First-principles data

We ran PBEsol on Rb2KV3Cl18 in Imm2 and found that its volume is 28 Å³/atom.
When neutral oxygen in an interstitial position (O_i) in La3Au2Ag3 in P-62m (24-atom simulation cell, with respect to the elemental phases) is calculated with HSE06 (remark: doubtful: it includes the strain energy of another functional's geometry), the formation energy is -4.2 eV.